Calculated properties

compound  space group  theory  remark  formation energy from the elements [eV per atom]
rhombohedral PtWTe4  R-3m  revTPSS  doubtful: it includes the strain energy of another functional's geometry  -0.03